Calculated properties

* LiO3Ta (#63): SCAN (remark: doubtful: it includes the strain energy of another functional's geometry) energy relative to the R3c phase 192.7 meV atom⁻¹